Computed values

Within scalar-relativistic r2SCAN, the Cu + Cu system (two neutral atoms in free space) (spin-polarized (unrestricted), lowest state found) is found to have a spin-squared expectation value ⟨S²⟩ at 0.6 Å of 0.00, a spin-squared expectation value ⟨S²⟩ at 0.7 Å of 2.01, a spin-squared expectation value ⟨S²⟩ at 0.8 Å of 6.00, a spin-squared expectation value ⟨S²⟩ at 0.9 Å of 2.01, a spin-squared expectation value ⟨S²⟩ at 1 Å of 2.01 and a spin-squared expectation value ⟨S²⟩ at 1.1 Å of 0.50.
a pair of neutral Li and Xe atoms in vacuum (spin-polarized (unrestricted), lowest state found) was studied in scalar-relativistic r2SCAN, where its spin-squared expectation value ⟨S²⟩ at 0.8 Å equals 0.76, its spin-squared expectation value ⟨S²⟩ at 0.9 Å equals 0.75, its spin-squared expectation value ⟨S²⟩ at 1 Å equals 0.75, its spin-squared expectation value ⟨S²⟩ at 1.1 Å equals 0.75, its spin-squared expectation value ⟨S²⟩ at 1.2 Å equals 0.75 and its spin-squared expectation value ⟨S²⟩ at 1.3 Å equals 0.75.
a pair of neutral Cl and Sn atoms in vacuum (spin-polarized (unrestricted), lowest state found) was studied in scalar-relativistic r2SCAN, where its spin-squared expectation value ⟨S²⟩ at 0.25 Å equals 0.75, its spin-squared expectation value ⟨S²⟩ at 0.3 Å equals 0.75, its spin-squared expectation value ⟨S²⟩ at 0.35 Å equals 0.75, its spin-squared expectation value ⟨S²⟩ at 0.4 Å equals 0.75, its spin-squared expectation value ⟨S²⟩ at 0.45 Å equals 3.75 and its spin-squared expectation value ⟨S²⟩ at 0.5 Å equals 3.76.
an isolated pair of neutral H and Al atoms (lowest electronic state found, spin-unrestricted) was studied in scalar-relativistic r2SCAN, where its spin-squared expectation value ⟨S²⟩ at 0.05 Å equals 2.01, its spin-squared expectation value ⟨S²⟩ at 0.07 Å equals 2.01, its spin-squared expectation value ⟨S²⟩ at 0.1 Å equals 2.01, its spin-squared expectation value ⟨S²⟩ at 0.125 Å equals 2.01, its spin-squared expectation value ⟨S²⟩ at 0.15 Å equals 2.01 and its spin-squared expectation value ⟨S²⟩ at 0.2 Å equals 2.01.